Calculated properties

## peroxo defect of charge +2 arising from hole self-trapping in noncrystalline In-Ga oxide (In:Ga molar ratio 1:5), within a few Å of a VBM O site, initial bond lengths: O–Ga 1.86 Å, O–In 2.03 and 2.13 Å
HSE06 (relaxed in HSE06) results
remark: a learned potential made the glass; not checked against measurements, and a related check on crystals missed; one site in one model
effective electron correlation energy (U): -0.69 eV